Calculated properties

crystal & system & method & remark & number of contacts from film N to electrode W, normalized by interface area [per nm²] & length of the shortest contact between nitrogen in the film and tungsten in the electrode [Å] & average length of interfacial contacts between N atoms of the film and W atoms of the electrode [Å] & number of contacts from film Al to electrode W, normalized by interface area [per nm²] & length of the shortest contact between aluminum in the film and tungsten in the electrode [Å] & average length of interfacial contacts between Al atoms of the film and W atoms of the electrode [Å] \\
\hline
a shorted capacitor of wurtzite Al0.75Y0.25N (0001) between W(110) electrodes & 8 cation planes thick, ordered alloy with zigzag chains of the rarer cation, bcc W strained to fit the film, single domain, at the interface that the polarization points toward & r2SCAN+rVV10 & not checked against measurements; the electrode is strained by up to 5.4%; an interface reacted; the film reconstructed here & 5.4 & 2.08 & 2.15 & 20.1 & 2.71 & 2.96 \\